Simulation summary

formula & theory & remark & migration barrier of the pair of substitutional F and a vacancy on Rh sites (along [-111]) [eV] & migration barrier of the pair of substitutional F and a vacancy on Rh sites (along [1-45]) [eV] & migration barrier of the interstitial F (along [-111]) [eV] & migration barrier of the interstitial F (along [1-45]) [eV] \\
\hline
grain boundary diffusion of F along the Σ7 (321)[$\bar{1}$11] symmetric tilt boundary in fcc Rh & DFT-PBEsol & the same calculation in r2SCAN missed its lab check & 1.45 & 1.49 & 0.70 & 1.26 \\